DFT results

Task: estimate the r2SCAN+rVV10 result for a surface O atom (bonded to H, and to C of the adsorbate; accepting an H bond from O, donating an H bond to O; 1.3 Å above the adsorbate-free surface's top heavy atom) beside reacted butanal (turned into C4H9O2 (with OH from the slab, on Si)) on α-cristobalite SiO2(101) with 4.9 single silanols per nm² (coverage 0.61 per nm²) (remark: other products may be lower).
Answer: length of the O–H bond 0.97 Å, O–C bond length to the adsorbate 1.41 Å, H-bond distance between its own H and the accepting O atom 1.99 Å and H···A hydrogen-bond length (accepted from O) 1.94 Å